First-principles data

At the PET-MAD-S 1.6+D3(BJ) (machine-learned potential) level, the point defect Zn(Sb) in rhombohedral SbI₃ (space group R3̄) (1 in 8) shows a substitution energy E_sub of -0.47 eV. At the PET-OMat-S (machine-learned potential) level, Co substituting for Cd in Pd5CdSe (space group P4/mmm) (1 in 4) shows a substitution energy E_sub of 1.76 eV. At the SevenNet-0 (machine-learned potential) level, the point defect In(Cd) (site 2 of 2) in magnesium cadmium zinc oxide (MgCd₂Zn₃O₆) (space group Cm) (1 in 6) shows a substitution energy E_sub of -0.78 eV. According to PW91, As substituting for P in cristobalite-type BPO4 (space group I-4) (1 in 5) (remark: doubtful: it includes the strain energy of another functional's geometry) has a substitution energy E_sub of 4.28 eV.